Simulation summary

Q: What does r²SCAN give for Ru4NiAl5 in No. 12 (under uniaxial strain of +1.5% in the [010] direction)?
A: The density of states N(E) averaged over approximately E_F ± 0.2 eV is 0.435 states/eV per atom, the energy relative to the unstrained structure is 2.819 meV/atom and the uniaxial tensile stress (negative in compression) is 4.628 GPa.

Q: What does r²SCAN give for Hf3Zr3N2 in R32 (at 3 GPa)?
A: The density of states N(E) averaged over approximately E_F ± 0.2 eV is 0.698 states/eV per atom.

Q: What does r²SCAN give for L12 Fe3Pt ((111)-plane biaxial strain: -0.5%) (remark: doubtful: the average over energy may be far from the value at the Fermi level itself, and can even change the other way)?
A: The density of states N(E) averaged over approximately E_F ± 0.2 eV is 0.930 states/eV per atom.

Task: estimate the GGA-PBEsol result for LaFeGa3 in No. 107.
Answer: density of states N(E) averaged over approximately E_F ± 0.2 eV 1.002 states/eV per atom, DOS spin polarization near E_F -49.07 % and largest local magnetic moment (spin contribution) 1.820 μ_B